Computed values

[r2SCAN] an O vacancy in amorphous In-Ga-Zn oxide (In:Ga:Zn = 5:1:3), 168-atom sample no. 1 (remark: a learned potential made the glass; not checked against measurements; the RPA puts such levels lower in energy; corrected for the glass's own relaxation; the neutral vacancy may ionise in a larger cell): +2/0 transition level depth below the conduction band edge, from the global-minimum site of each charge state = -0.59 eV
[r2SCAN] amorphous Ga2O3 (a-Ga2O3), Ga atom (bonded to 4 O; 3.66 Å from the defect) at an O vacancy holding one H (charge -1; as H on metal; the missing O was bonded to 3 Ga; nearest metals Ga at 1.5 Å, Ga at 1.7 Å, Ga at 2.2 Å, Ga at 2.9 Å and Ga at 3.4 Å) (remark: not checked against measurements; a learned potential made the glass; metals trap two of the electrons, and in HSE06 such forms are almost never as stable as charge +1; includes a lasting rearrangement of the glass; without the cell's charged background, about 0.2 eV higher per unit of positive charge; with the core hole its sign may differ): initial-state contribution to the Ga 1s binding energy shift from the average over Ga atoms in the defect-free film = 0.27 eV, initial-state gallium 1s core-electron binding energy minus that of the same atom without the defect = -0.01 eV